Calculated properties

1. rhombohedral ordered In<sub>0.4</sub>Al<sub>0.6</sub>P<sub>0.8</sub>Sb<sub>0.2</sub> (space group R3m, no. 160), (11-20)-oriented surface, 4.1 Å film: LDA (remark: doubtful: it includes the strain energy of another functional's geometry) surface energy γ 0.72 J m⁻²
2. monoclinic BaScAuTe<sub>3</sub> (space group P2<sub>1</sub>/m, no. 11), (110)-oriented surface, 11.5 Å film: PET-OMAD-S (machine-learned potential) surface energy γ 0.38 J m⁻²
3. orthorhombic Rh<sub>2</sub>Ni<sub>3</sub> (space group Immm, no. 71), (001)-oriented surface, 12.8 Å film: r2SCAN surface energy γ 2.22 J m⁻²
4. YAl (space group Cmcm), (001) surface, 6.6 Å film: HSE06 (remark: doubtful: it includes the strain energy of another functional's geometry) surface energy γ 1.19 J m⁻²
5. monoclinic WAlO<sub>4</sub> (space group C2/m, no. 12), (110)-oriented surface, 14.5 Å film: HSE06 surface energy γ 1.50 J m⁻²
6. monoclinic ordered RbCl<sub>0.8</sub>I<sub>0.2</sub> (space group C2/m, no. 12), (100)-oriented surface, 20.5 Å film: LAK (remark: doubtful: it includes the strain energy of another functional's geometry) surface energy γ 0.29 J m⁻²
7. orthorhombic SrMgSn (space group Pnma, no. 62), (100)-oriented surface, 4.0 Å film: r2SCAN+rVV10 (remark: doubtful: it includes the strain energy of another functional's geometry) surface energy γ 0.95 J m⁻²
8. monoclinic Cu<sub>2</sub>HgGeSSe<sub>3</sub> (space group Cm, no. 8), (010)-oriented surface, 8.0 Å film: PET-MAD-S 1.6 (machine-learned potential) surface energy γ 0.45 J m⁻²